{"formula": "dissociation of gaseous Te(SH) into Te and SH", "xc": "r²SCAN-D4//ωB97X-D3(BJ)", "remark": "not checked against measurements", "0 K bond dissociation energy [eV]": 2.36}
{"formula": "[Ba(OH)(H2O)7]⁺ in aqueous solution", "case": "distorted dodecahedral, singlet", "xc": "ωB97M-V/SMD//B3LYP-D4 with no outer waters", "intrinsic atomic orbital partial charge on barium [e]": 1.84, "average IAO charge per water ligand [e]": 0.00, "hydroxide ligand IAO charge [e]": -0.83, "q_IAO(most positive H) [e]": 0.423}
{"formula": "amorphous hydrogenated silicon carbide (a-SiC:H) containing 42 at.% hydrogen (Si40C44H60 model)", "case": "one Ar atom, bottleneck of one cell, d(center–nearest atom) = 1.6 Å in the unperturbed host, guest–host d_min = 2.02 Å for Ar···H", "xc": "transition-state theory on r²SCAN+rVV10", "remark": "not checked against measurements; the glass is a bond-switching model; uncertain by an order of magnitude or more; a real film may be far more permeable", "base-10 logarithm of the gas permeability of that cell in mol/(m·s·Pa) at 25 °C in the dilute limit": -37.6, "base-10 logarithm of the gas permeability of that cell in mol/(m·s·Pa) at 200 °C in the dilute limit": -28.9, "base-10 logarithm of the gas permeability of that cell in mol/(m·s·Pa) at 400 °C in the dilute limit": -24.5}
{"formula": "(001)-oriented SrTiO3/BaTiO3 perovskite superlattice", "case": "2 and 2 cation planes in turn, stress-free, space group Cm, pseudocubic axes a ≤ b", "xc": "GGA-PBEsol", "remark": "not checked against measurements; its symmetry isn't settled; omits the quantum motion that keeps real SrTiO3 non-polar", "mean polar displacement Δ_Ti along a [Å]": 0.075, "mean Ti polar displacement ⟨ub⟩ [Å]": 0.075, "mean polar off-centring of titanium along the c axis [Å]": 0.086}
{"formula": "O vacancy near the amorphous Al2O3/amorphous InGa3Zn2O8 interface", "case": "1.2 Å into the amorphous Al2O3 from interface 1, total charge 0, reaction: the O vacancy + H2 → 2 H on its cations", "xc": "RPBE + transition-state theory with a kT/h prefactor", "remark": "one path at one site in one model; the products have a lower arrangement; not checked against measurements", "log10 of the ZPE-corrected reverse rate constant in s⁻¹ at 125 °C": 4.9, "log10 of the ZPE-corrected reverse rate constant in s⁻¹ at 400 °C": 8.4}
{"formula": "Cl-terminated Si(001)-(2×1)", "case": "reaction GeH4(g) + Cl* → H* + GeH3Cl(g) (exchange with a surface group; the two bonds swap partners) at a surface Si atom, periodic surface cell, 2.36 nm²", "xc": "rev-vdW-DF2//r²SCAN+rVV10", "remark": "not checked against measurements", "adsorption energy of the reactant before it reacts (negative values mean binding) [eV]": -0.11, "E(separated products) − E(separated reactants) [eV]": 0.24, "pre-desorption reaction energy, from separated reactants to adsorbed products [eV]": 0.27, "desorption energy of the gaseous product [eV]": -0.03}
{"formula": "the reaction 3 Rh(acac)3(g) + 4 SiH3CH3(g) → Rh3Si4(s) + 9 CH3CCH(g) + 35/4 CH2CO(g) + 9/2 CO(g) + 12 H2(g) + 19/4 H2O(g)", "case": "acac: acetylacetonate", "xc": "r²SCAN+rVV10//rev-vdW-DF2", "remark": "this method missed its lab check, putting depositions too far uphill", "electronic energy change of the reaction, ΔE [eV]": 36.29, "reaction free energy ΔG(T = 200 °C, pi = 1 bar for each gas) [eV]": 9.05, "reaction free energy ΔG(T = 300 °C, pi = 1 bar for each gas) [eV]": 4.14, "reaction free energy ΔG(T = 400 °C, pi = 1 bar for each gas) [eV]": -0.75}
{"formula": "bare RuAl(110)", "case": "C atom (in C2H6N; bonded to 3 H and N) of reacted Sn(NMe2)4 (split into C6H18N3Sn (on Al and Ru) and C2H6N (on Al and Ru)), coverage 1.00 per nm²", "xc": "RPBE ΔSCF on r²SCAN+rVV10 geometries", "remark": "its lab check passed, but had no case like this; other products may be lower", "Fermi-referenced C 1s XPS binding energy calibrated to a single measured peak [eV]": 285.11}
{"formula": "loss of C2H4 from SiCl2(C2H4) to give SiCl2 in the gas phase", "xc": "B2GP-PLYP-D3(BJ)//ωB97X-D3(BJ)", "remark": "not checked against measurements", "0 K bond dissociation energy [eV]": 0.94}
{"formula": "reaction Sc(acac)3(g) + 6 Al(CH3CH(CH2)CH3)3(g) → Al3Sc(s) + 3 Al(CH3CH(CH2)CH3)2(acac)(g) + 6 CH3CH(CH3)CH3(g) + 6 CH3C(CH2)CH3(g)", "case": "acac: acetylacetonate", "xc": "ωB97M(2) with measured sublimation enthalpies and rev-vdW-DF2's formation energy of the solid", "remark": "the same calculation in ωB97M-V missed its lab check", "ΔH_rxn(298 K) [eV]": -1.57}
{"formula": "gas-phase dissociative electron attachment e⁻ + MeSO3H → CH3SO3⁻ + H", "case": "parent molecule: methanesulfonic acid", "xc": "r²SCAN-D4//ωB97X-D3(BJ)", "remark": "not checked against measurements", "thermodynamic threshold energy at 0 K [eV]": 0.19}
{"formula": "F adatom on clean Pt(111)", "case": "surface concentration 0.94E14 cm-2", "xc": "r²SCAN+rVV10", "remark": "the program warned about an electronic state", "closest bonding distance of adsorbate F to surface Pt [Å]": 1.95}